First-principles data

When an In atom (bonded to 6 O at 2.09 to 2.30 Å) in amorphous InGaO_x (In/Ga = 3/1) (quenched sample no. 1, free of defects) is calculated with HSE06 on r2SCAN geometries (remark: such values missed their lab check, which had only other elements; a learned potential made the glass), the quadrupole coupling C_Q of ¹¹⁵In is 128 MHz.
We ran PBEsol ΔSCF on r2SCAN geometries on an O atom (bonded to 2 Hf at 2.11 to 2.36 Å and 3 Ti at 2.12 to 2.38 Å; 1.4 Å outside the electrode's outer plane) in a stack of (001)-oriented monoclinic HfO₂ between two (111)-oriented TiN electrodes (remark: atoms' shifts narrowly missed their lab check; one small model of the interface; the shift's zero is unsure by a few tenths of an eV) and found that its core-level O 1s binding-energy shift (relative to the mean line 3 to 5.5 Å from the metal in the monoclinic HfO2(001)) is 0.16 eV, its initial-state part of the O 1s shift (relative to the mean line 3 to 5.5 Å from the metal in the monoclinic HfO2(001)) is 0.73 eV and its final-state (screening) part of the O 1s shift (relative to the mean line 3 to 5.5 Å from the metal in the monoclinic HfO2(001)) is -0.57 eV.
We ran rev-vdW-DF2 on monolayer α-In₂Se₃ (tetrahedral side down) atop monolayer α-In₂Se₃ (tetrahedral side up) in the AcBbA BcCaB arrangement (P⊥ = 8 GPa, sites bottom → top, anions uppercase) (remark: not checked against measurements; a layer's own planes slip at some shifts, so it may keep its form only by symmetry; the stacking is a saddle in r2SCAN+rVV10 once the layers' own planes may shear) and found that its calculated band gap is 0.53 eV.
We ran PBE0-D3(BJ)//ωB97X-D3(BJ) on gaseous In(vinyl)3 (name: trivinylindium) (remark: not checked against measurements) and found that its vertical ionization energy is 8.96 eV, its adiabatic ionization energy is 8.08 eV, its vertical electron affinity is 0.23 eV, its adiabatic electron affinity is 0.57 eV and its anion vertical detachment energy is 1.27 eV.